First-principles data

BN (No. 216), O incorporated on the N sublattice paired with C incorporated on the N sublattice (O<sub>N</sub>–C<sub>N</sub>), charge +1, spin 1/2, about C1 symmetry, nucleus: B with 1 C at 1.53 Å, 2 N at 1.53 to 1.54 Å and 1 O at 1.67 Å, 1.53 Å from the atom with the most spin; r2SCAN on HSE06 geometries (remark: in a test radical the isotropic part was over 25% off the all-electron value); isotropic hyperfine parameter a for ¹¹B -16.4 MHz; b(¹¹B) (A∥ = a + 2b) 1.50 MHz